Q: What does r2SCAN+rVV10 give for a B atom (bonded to 3 F, and to O of the surface) of intact adsorbed BF3 on pristine α-Al2O3(0001) (surface concentration Γ = 0.73 nm⁻²) (remark: partly dissociated, with a bond stretched by over 18%)?
A: The min. B-F bond distance is 1.34 Å, the longest B–F bond length is 1.63 Å, the length of the B-O bond to the substrate is 1.49 Å and the vertical distance above the highest heavy atom of the adsorbate-free surface is 1.6 Å.

Q: What does r2SCAN+rVV10 give for a B atom (bonded to 3 F, and to 2 Ru of the surface) of intact adsorbed BF3 on bare RuAl(110) surface (surface concentration Γ = 1.00 nm⁻²)?
A: The min. B-F bond distance is 1.38 Å, the longest B–F bond length is 1.44 Å, the length of the shortest bond from boron to surface ruthenium is 2.43 Å, the maximum B–Ru bond distance to the substrate is 2.44 Å and the vertical distance above the highest heavy atom of the adsorbate-free surface is 1.9 Å.

Task: estimate the r2SCAN+rVV10 result for a B atom (bonded to 3 F, and to 3 Mo of the surface) of intact adsorbed BF3 on bare Mo(110) (coverage 0.89 per nm²).
Answer: min. B-F bond distance 1.39 Å, longest B–F bond length 1.41 Å, length of the shortest bond from boron to surface molybdenum 2.47 Å, maximum B–Mo bond distance to the substrate 2.57 Å and vertical distance above the highest heavy atom of the adsorbate-free surface 2.0 Å